First-principles data

- La2YAlC in P4/mmm: r²SCAN nearest neighbours (Y–C) 2.47 Å, nearest neighbours (La–C) 2.61 Å, nearest neighbours (La–Al) 3.59 Å
- Y2PtGeSi in C2/m: r²SCAN nearest neighbours (Pt–Si) 2.46 Å, nearest neighbours (Ge–Ge) 2.62 Å, nearest neighbours (Y–Pt) 2.97 Å, nearest neighbours (Y–Ge) 2.98 Å
- PtSe2 in Cmcm, orthorhombic: r²SCAN nearest neighbours (Pt–Se) 2.49 Å
- Ca5Mg4Al in P4/mmm: r²SCAN nearest neighbours (Ca–Al) 3.27 Å, nearest neighbours (Ca–Mg) 3.41 Å
- WYCa2O6 in C2/m, monoclinic: r2SCAN+U nearest neighbours (W–O) 1.93 Å, nearest neighbours (Y–O) 2.20 Å, nearest neighbours (Ca–O) 2.37 Å
- Ir2UGe2 in P4/nmm, tetragonal: r²SCAN nearest neighbours (Ir–Ge) 2.40 Å, nearest neighbours (U–Ir) 3.21 Å
- CrFe4Rh in F-43m: r²SCAN nearest neighbours (Fe–Fe) 2.37 Å, nearest neighbours (Cr–Fe) 2.79 Å, nearest neighbours (Fe–Rh) 2.79 Å
- Al3Pd5La2 in Ibam, orthorhombic: r²SCAN nearest neighbours (Pd–Al) 2.49 Å, nearest neighbours (La–Pd) 2.97 Å
- MoTmO4Br in P-1, triclinic: r²SCAN nearest neighbours (Mo–O) 1.74 Å, nearest neighbours (Tm–O) 2.20 Å, nearest neighbours (Tm–Br) 2.85 Å
- Zn3CrTi4 in P4/mmm, tetragonal: r²SCAN nearest neighbours (Ti–Cr) 2.62 Å, nearest neighbours (Ti–Zn) 2.72 Å
- In4PdY in Cmcm, orthorhombic: r²SCAN nearest neighbours (Pd–In) 2.69 Å, nearest neighbours (In–In) 3.02 Å, nearest neighbours (Y–In) 3.14 Å
- Sn2Mg2Rb3Cs in Pm, monoclinic: r²SCAN nearest neighbours (Mg–Sn) 2.78 Å, nearest neighbours (Rb–Sn) 3.93 Å, nearest neighbours (Cs–Rb) 3.95 Å, nearest neighbours (Rb–Rb) 3.96 Å